compound	system	method	remark	result
(101̄0) surface of AlN with one OH group bonded to each outermost aluminum and one hydrogen atom to each outermost nitrogen	band of the Al-O stretch of OH bonded to Al (mixed with the bend of OH bonded to Al; motion of the slab's own bonds; 4 modes per cell) at the reacting site before the step O-H* + HfCl4 → O-HfCl3* + HCl, in-plane cell area of 0.9 nm²	GGA-PBEsol	-	mean length of the stretching bonds 1.749 Å
OH-covered monoclinic HfO₂(1̄11) (2.3 terminal OH nm⁻², 2.3 bridging OH nm⁻²)	band of the O-H stretch of hydrogen-bonded OH bonded to two Hf (the 3rd highest in wavenumber of 3 such; one mode per cell) at the reacting site after the step O-H* + TaCl5 → O-TaCl4* + HCl, in-plane cell area of 1.3 nm²	GGA-PBEsol	the product may have lower forms	mean length of the stretching bonds 1.036 Å
OH-terminated α-cristobalite SiO₂(101) with 4.9 single Si-OH groups per nm²	band of the O-H stretch of hydrogen-bonded OH bonded to Si (one mode per cell) at the reacting site after the step O-HfCl3* + H2O2 → O-HfCl2(OOH)* + HCl (earlier: HfCl4 binds at O-H and loses Cl as HCl), in-plane cell area of 1.6 nm²	r2SCAN+rVV10	the product may have lower forms	mean length of the stretching bonds 0.974 Å; Cartesian force constant between the bond's two atoms (along the bond) 43.4 eV/Å²; hydrogen-bond length from H to O 1.85 Å
(0001) face of beta-Si₃N₄ carrying 6.0 NH₂ sites and 6.0 NH sites per nm²	band of the C-H stretch of CH2 bonded to C and N (the higher in wavenumber of 2 such; one mode per cell) at the reacting site before the step N-Hf(NH2)(NEtMe)2* + NH3 → N-Hf(NH2)2(NEtMe)* + HNEtMe (earlier: Hf(NEtMe)4 binds at N-H and loses NEtMe as HNEtMe, then NH3 replaces the grafted group's NEtMe with NH2, releasing HNEtMe), in-plane cell area of 1.5 nm²	rev-vdW-DF2	-	mean length of the stretching bonds 1.105 Å
bare Mo(110)	band of the C-H stretch of CH3 bonded to Mo and Si (the higher in wavenumber of 2 such; 2 modes per cell) at the reacting site before the step Cl* + SiMe3* → SiMe3Cl (earlier: SiMe3Cl dissociates at its bond to Cl), 1.1 nm² cell	r2SCAN+rVV10	-	mean length of the stretching bonds 1.094 Å; Cartesian force constant between the bond's two atoms (along the bond) 30.3 eV/Å²
H-terminated Si(110) (apart from the reaction site)	band of the Si-H stretch of SiH2 bonded to Ge and Si (2 modes per cell) at the reacting site after the step Si2H6(g) → Si2H5* + H* (at two bonded surface atoms (bare Si and bare Ge)), in-plane cell area of 1.3 nm²	r2SCAN+rVV10	the product may have lower forms	mean length of the stretching bonds 1.491 Å; Cartesian force constant between the bond's two atoms (along the bond) 16.1 eV/Å²
a-InGaZnO₄ terminated by OH at an areal density of 6.9 nm⁻²	band of the In-O stretch of OH bonded to Al and In (mixed with the skeletal bend at Al bonded to two C and two O; one mode per cell) at the reacting site after the step O-H* + AlMe3 → O-AlMe2* + CH4, in-plane cell area of 1.2 nm²	GGA-PBEsol	one small patch, and a learned potential made the glass; the product may have lower forms	mean length of the stretching bonds 2.179 Å
fluorinated α-Al2O3(0001), with 15.3 bridging F per nm²	band of the symmetric Al-F stretch of F bonded to two Al (mixed with the skeletal bend at Al bonded to three F and three O; one mode per cell), in-plane cell area of 1.4 nm²	GGA-PBEsol	-	mean length of the stretching bonds 1.788 Å
bare Ru(0001)	band of the antisymmetric C-H stretch of CH3 bonded to Pt (6 modes per cell) at the reacting site after the step Pt(MeCp)Me3 → C9H15Pt* + H* (Pt(MeCp)Me3 dissociates at a C-H bond of the ring's methyl), 1.0 nm² cell	GGA-PBEsol	the product may have lower forms	mean length of the stretching bonds 1.102 Å
clean Ir(111) surface	band of the symmetric Pt-C stretch of CH3 bonded to Pt (one mode per cell) at the reacting site after the step Pt(MeCp)Me3 → Pt(MeCp)Me2* + Me*, in-plane cell area of 1.0 nm²	GGA-PBEsol	other bonds also changed, which the equation doesn't show; the product may have lower forms	mean length of the stretching bonds 2.086 Å
clean Al(111) surface	band of the Al-Cl stretch of Cl bonded to Al and Mo (mixed with the Mo-Cl stretch of Cl bonded to Mo; one mode per cell) at the reacting site after the step MoO2Cl2 → MoO2Cl* + Cl*, in-plane cell area of 1.1 nm²	r2SCAN+rVV10	the product may have lower forms	mean length of the stretching bonds 2.243 Å; Cartesian force constant between the bond's two atoms (along the bond) 7.0 eV/Å²; share of the named motion in the band 70 %